First-principles data

When NaPbTiBiO6 (F-43m) is calculated with MACE-MPA-0 (machine-learned potential), the volume is 13.6 Å³ per atom.

We ran PET-OMat-S (machine-learned potential) on Cr3Au5 intermetallic (Cmmm, no. 65) (+3% (001) biaxial strain) (remark: not the ground state) and found that its volume is 17.6 Å³ per atom.

We ran GGA-PBEsol on Ba4SSe3 (Cmmm) and found that its volume is 34.3 Å³ per atom.

When sodium lithium silver carbide (Na2LiAg3C6) (R32, no. 155) is calculated with LDA, the volume is 18.2 Å³ per atom.